First-principles data

[MACE-MPA-0 (machine-learned potential)] ordered AlP0.75As0.25 (R3m): lowest optical phonon frequency at Γ (imaginary shown as negative) = 73.46 1/cm
[CHGNet 0.3.0 (machine-learned potential)] SnGeO4 (Cmmm): lowest optical phonon frequency at Γ (imaginary shown as negative) = 97.49 1/cm
[GFN1-xTB (tight binding)] wurtzite gallium arsenide (P63mc), at a pressure of 0.5 GPa: lowest optical phonon frequency at Γ (imaginary shown as negative) = 46.29 1/cm
[PET-OMat-S (machine-learned potential)] TiW (Cmmm), (001)-plane biaxial strain: +2%, cell clamped out of plane: lowest optical phonon frequency at Γ (imaginary shown as negative) = 137.3 1/cm